* cyclo[C(CH<sub>2</sub>CH<sub>3</sub>)(SiH<sub>3</sub>)CHCHCHCH]* → cyclo[C(CH<sub>2</sub>CH<sub>3</sub>)(SiH<sub>2</sub>)CHCHCHCH]* + H* on Ru/Si-terminated CsCl-type RuSi(110): harmonic transition-state theory on rev-vdW-DF2 (remark: this method missed its lab check on barriers; it probably has a faster way to split) log10 of the forward rate constant in s⁻¹ (200 °C) 10.9, log10 of the forward rate constant in s⁻¹ (300 °C) 11.4, log10 of the forward rate constant in s⁻¹ (400 °C) 11.7, log10 of the backward rate constant in s⁻¹ (300 °C, per site at unit coverages) 10.5, log10 of the reaction probability per collision from the gas (300 °C) 0.0
* reaction MoCp2* → Mo(Cp)* + (Cp)* on Mo(321): harmonic transition-state theory on RPBE//rev-vdW-DF2 (remark: the barrier may be too low, as DFT didn't follow the whole path) log10 of the forward rate constant in s⁻¹ (200 °C) 10.2, log10 of the forward rate constant in s⁻¹ (300 °C) 10.7, log10 of the forward rate constant in s⁻¹ (400 °C) 11.0, log10 of the backward rate constant in s⁻¹ (300 °C, per site at unit coverages) 4.5
* reaction Ru(CH3C(O)CHC(CH2)O)(acac)2* → Ru(acac)2* + CH3C(O)CHC(CH2)O* on Ru(0001) precovered with 15.7 Si per nm², 1.59 nm² cell, acac: acetylacetonate: harmonic transition-state theory on RPBE//rev-vdW-DF2 (remark: the search may have missed a lower arrangement of the layer) log10 of the forward rate constant in s⁻¹ (200 °C) 9.6, log10 of the forward rate constant in s⁻¹ (300 °C) 10.1, log10 of the forward rate constant in s⁻¹ (400 °C) 10.5, log10 of the backward rate constant in s⁻¹ (300 °C, per site at unit coverages) -19.5
* the reaction SiHBr3* → SiHBr2* + Br* on Si-terminated NbSi2(10-12): harmonic transition-state theory on rev-vdW-DF2 (remark: this method missed its lab check on barriers; a lower path, on which other bonds change too, may exist; further bonds break past the saddle) log10 of the forward rate constant in s⁻¹ (200 °C) 9.9, log10 of the forward rate constant in s⁻¹ (300 °C) 10.3, log10 of the forward rate constant in s⁻¹ (400 °C) 10.6, log10 of the backward rate constant in s⁻¹ (300 °C, per site at unit coverages) -1.2, log10 of the reaction probability per collision from the gas (300 °C) -2.5
* surface decomposition of SiBr<sub>3</sub>Cl* to SiBr<sub>3</sub>* + Cl* on the Si termination of TiSi<sub>2</sub>(111) in the C54 phase: harmonic transition-state theory on rev-vdW-DF2 (remark: this method missed its lab check on barriers) log10 of the forward rate constant in s⁻¹ (200 °C) 6.9, log10 of the forward rate constant in s⁻¹ (300 °C) 7.9, log10 of the forward rate constant in s⁻¹ (400 °C) 8.6, log10 of the backward rate constant in s⁻¹ (300 °C, per site at unit coverages) -0.4, log10 of the reaction probability per collision from the gas (300 °C) -5.4
* *CH<sub>2</sub>CHCHCH → *CH<sub>2</sub>CHCHC + *H over Rh(111): harmonic transition-state theory on rev-vdW-DF2 (remark: this method missed its lab check on barriers) log10 of the forward rate constant in s⁻¹ (200 °C) 10.1, log10 of the forward rate constant in s⁻¹ (300 °C) 10.7, log10 of the forward rate constant in s⁻¹ (400 °C) 11.1, log10 of the backward rate constant in s⁻¹ (300 °C, per site at unit coverages) 8.3
* reaction Al(acac)Cl* → Al(acac)* + Cl* on Al-terminated RuAl(100), acac: acetylacetonate: harmonic transition-state theory on r2SCAN+rVV10//rev-vdW-DF2 (remark: the same calculation in rev-vdW-DF2 missed its lab check on barriers; the saddle has no imaginary mode on a rigid slab) log10 of the forward rate constant in s⁻¹ (200 °C) 0.8, log10 of the forward rate constant in s⁻¹ (300 °C) 2.9, log10 of the forward rate constant in s⁻¹ (400 °C) 4.4, log10 of the backward rate constant in s⁻¹ (300 °C, per site at unit coverages) 10.6
* CH<sub>2</sub>C(CH)N* → CH<sub>2</sub>CCH* + N* on the Al-terminated θ-CuAl<sub>2</sub>(001) surface: harmonic transition-state theory on optB88-vdW//rev-vdW-DF2 (remark: the same calculation in rev-vdW-DF2 missed its lab check on barriers; the surface itself rearranges) log10 of the forward rate constant in s⁻¹ (200 °C) -0.1, log10 of the forward rate constant in s⁻¹ (300 °C) 2.3, log10 of the forward rate constant in s⁻¹ (400 °C) 4.0
* the reaction AlH(CH3)2Cl* + ScCl2* → Al(CH3)2Cl* + ScHCl2* on Al/Sc-terminated Al3Sc(111): harmonic transition-state theory on optB88-vdW//rev-vdW-DF2 (remark: the same calculation in rev-vdW-DF2 missed its lab check on barriers; the barrier may be too low, as DFT didn't follow the whole path; a lower minimum lies just before the saddle) log10 of the forward rate constant in s⁻¹ (200 °C, per site at unit coverages) 13.0, log10 of the forward rate constant in s⁻¹ (300 °C, per site at unit coverages) 13.1, log10 of the forward rate constant in s⁻¹ (400 °C, per site at unit coverages) 13.1
* reaction MoBr* → Mo* + Br* on Mo/N-terminated β-Mo2N(001): harmonic transition-state theory on RPBE//rev-vdW-DF2 log10 of the forward rate constant in s⁻¹ (200 °C) 5.6, log10 of the forward rate constant in s⁻¹ (300 °C) 6.8, log10 of the forward rate constant in s⁻¹ (400 °C) 7.6, log10 of the backward rate constant in s⁻¹ (300 °C, per site at unit coverages) 11.5
* surface reaction Zn(C<sub>2</sub>H<sub>5</sub>)(ads) + IrF<sub>6</sub>(ads) → Zn(C<sub>2</sub>H<sub>5</sub>)F(ads) + IrF<sub>5</sub>(ads) on Ir(111): harmonic transition-state theory on RPBE//rev-vdW-DF2 (remark: a lower minimum lies just before the saddle) log10 of the forward rate constant in s⁻¹ (200 °C, per site at unit coverages) 2.6, log10 of the forward rate constant in s⁻¹ (300 °C, per site at unit coverages) 4.4, log10 of the forward rate constant in s⁻¹ (400 °C, per site at unit coverages) 5.7
* SiH<sub>3</sub>I(ads) → SiH<sub>2</sub>I(ads) + H(ads) on Si-terminated NiSi<sub>2</sub>(111): harmonic transition-state theory on rev-vdW-DF2 (remark: this method missed its lab check on barriers) log10 of the forward rate constant in s⁻¹ (200 °C) 7.8, log10 of the forward rate constant in s⁻¹ (300 °C) 8.5, log10 of the forward rate constant in s⁻¹ (400 °C) 9.1, log10 of the backward rate constant in s⁻¹ (300 °C, per site at unit coverages) 2.1, log10 of the reaction probability per collision from the gas (300 °C) -4.0
* reaction TiCp(NH)Cl2* → Ti(HCl)CpNCl* on N/Ti-terminated TiN(100): harmonic transition-state theory on rev-vdW-DF2 (remark: this method missed its lab check on barriers; only an estimate, as no saddle converged) log10 of the forward rate constant in s⁻¹ (200 °C) -13.5, log10 of the forward rate constant in s⁻¹ (300 °C) -8.6, log10 of the forward rate constant in s⁻¹ (400 °C) -5.1, log10 of the backward rate constant in s⁻¹ (300 °C) 13.1
* surface step AlH(CH<sub>3</sub>)<sub>2</sub>* + IrCl(CO)<sub>3</sub>* → AlH(CH<sub>3</sub>)<sub>2</sub>Cl* + Ir(CO)<sub>3</sub>* on the Al/Ir-terminated (110) face of IrAl: harmonic transition-state theory on rev-vdW-DF2 (remark: this method missed its lab check on barriers; a bond is so stretched that an adsorbate may be little more than its pieces; the barrier may be far too high, as the path may not begin at the reactant's lowest pose; only an estimate, as no saddle converged) log10 of the forward rate constant in s⁻¹ (200 °C, per site at unit coverages) 4.0, log10 of the forward rate constant in s⁻¹ (300 °C, per site at unit coverages) 5.5, log10 of the forward rate constant in s⁻¹ (400 °C, per site at unit coverages) 6.5, log10 of the backward rate constant in s⁻¹ (300 °C, per site at unit coverages) -0.5
* the reaction Si2H6* → SiH3SiH2* + H* on Si-terminated HfSi(210) (axes b < c < a): harmonic transition-state theory on optB88-vdW//rev-vdW-DF2 (remark: the same calculation in rev-vdW-DF2 missed its lab check on barriers) log10 of the forward rate constant in s⁻¹ (200 °C) 11.2, log10 of the forward rate constant in s⁻¹ (300 °C) 11.6, log10 of the forward rate constant in s⁻¹ (400 °C) 11.9, log10 of the backward rate constant in s⁻¹ (300 °C, per site at unit coverages) 8.4, log10 of the reaction probability per collision from the gas (300 °C) 0.0
* the reaction CF2O* → CFO* + F* on Cu(111): harmonic transition-state theory on RPBE//rev-vdW-DF2 log10 of the forward rate constant in s⁻¹ (200 °C) 0.2, log10 of the forward rate constant in s⁻¹ (300 °C) 2.1, log10 of the forward rate constant in s⁻¹ (400 °C) 3.4, log10 of the backward rate constant in s⁻¹ (300 °C, per site at unit coverages) 4.3, log10 of the reaction probability per collision from the gas (300 °C) -14.0